Computed values

## LaNiO6I (space group P312, #149), (11-20) surface plane, 10.4 Å thin film
PBEsol results
max. atomic spin moment ms: 0.720 Bohr magnetons